Simulation summary

We ran DFT-PBEsol on Al incorporated on the Si sublattice (site 2 of 5) in SnSi5Ge6 (space group P3m1) (substitution level 1/20) and found that its lattice constant a is 3.994 Å, its lattice constant c is 19.62 Å, its mean distance from the doped site to its 4 nearest neighbours is 2.453 Å and its change in volume per atom is 0.549 %.
We ran PBE+D3(BJ) on Cl incorporated on the Te sublattice (site 2 of 4) in Ga3InTe4 (space group P3m1) (Cl doping level: 6.25%) and found that its lattice constant a is 4.136 Å, its lattice constant c is 16.70 Å, its mean distance from the doped site to its 3 nearest neighbours is 2.627 Å and its change in volume per atom is -0.369 %.